r²SCAN+rVV10 predicts that BaZnSiS4 (Ama2) has a lowest optical vibration at Γ of 46 cm⁻¹, a highest vibration at Γ, with the longitudinal shift of 571 cm⁻¹ and a mean frequency of the polar vibrations of 131 cm⁻¹.

DFT (r2SCAN) predicts that trigonal NaNpSbO₆ (P312) has a shear modulus of 27 GPa and a Young's modulus of 70 GPa.